| compound | symmetry | method | density of states at the Fermi level [per eV per atom] |
|---|---|---|---|
| La$_{2}$Ag$_{6}$Al$_{9}$ | P6/mmm | DFT (r2SCAN) | 0.30 |
| BaIn$_{5}$ | P6/mmm | DFT (r2SCAN) | 0.52 |
| Ba$_{3}$Ge$_{2}$Bi | Pmc2$_{1}$ | DFT (r2SCAN) | 0.46 |
| Tb$_{3}$FeB$_{7}$ | Cmcm | DFT (r2SCAN) | 0.18 |
| Y$_{2}$Zr$_{3}$Zn$_{2}$ | R3m | DFT (r2SCAN) | 0.31 |
| La$_{5}$InGa$_{4}$ | P4/mmm | DFT (r2SCAN) | 0.46 |
| La$_{2}$NiAg | P2$_{1}$/m | DFT (r2SCAN) | 0.85 |
| Y6AgTe5 | C2/m | r²SCAN+rVV10 | 0.36 |